Simulation summary

Crystal & Symmetry & System & Method & Remark & Surface energy σ [J/m²] \\
\hline
InAgSeTe (11-20) & R3m & film thickness 6.7 Å & LDA & doubtful: it includes the strain energy of another functional's geometry & 0.34 \\
SnAg4Pd (010) & C2/m & film thickness 4.3 Å & r2SCAN & - & 0.89 \\
TiV5Mn4 & P4/mmm & (101) surface, 11.2 Å film & LDA & doubtful: it includes the strain energy of another functional's geometry & 3.71 \\
ScFrSe2 (11-20) & P6_3/mmc & film thickness 8.0 Å & vdW-DF2 & doubtful: it includes the strain energy of another functional's geometry & 0.27 \\
InCa4Sb (101) & P4/mmm & film thickness 12.9 Å & r²SCAN+SOC & doubtful: it includes the strain energy of another functional's geometry & 0.48 \\
Al2InPd8 (100) & C2/m & film thickness 19.3 Å & r²SCAN+D3(BJ) & doubtful: it includes the strain energy of another functional's geometry & 2.15 \\
InLaO (100) & P4/nmm & film thickness 4.0 Å & r2SCAN & - & 0.76 \\
WSi2C3 (100) & I-4m2 & film thickness 6.2 Å & PET-OMat-S (machine-learned potential) & - & 1.86 \\
Mo2C (110) & Pnnm & film thickness 10.4 Å & r2SCAN & - & 2.89 \\
Ti4NbGa3 & I4/mcm & (101) surface, 11.2 Å film & SevenNet-l3i5 (machine-learned potential) & - & 1.55 \\
Ni3RhSi2 (010) & Pmc2_1 & film thickness 13.8 Å & PET-OMat-S (machine-learned potential) & - & 2.04 \\
Al8In (001) & I4/mmm & film thickness 8.0 Å & vdW-DF2 & doubtful: it includes the strain energy of another functional's geometry & 0.41 \\
CdPb2SeTe2 (110) & C2/m & film thickness 8.3 Å & PET-OMAD-S (machine-learned potential) & - & 0.27 \\
RuO2 (001) & C2/m & film thickness 10.8 Å & PBEsol & - & 1.04 \\
Hf2TiNi2 & Immm & (001) surface, 12.6 Å film & PET-OMat-S (machine-learned potential) & - & 1.66 \\
GaZr2 (11-20) & P6_3/mmc & film thickness 9.6 Å & PET-MAD-S 1.6 (machine-learned potential) & - & 1.79 \\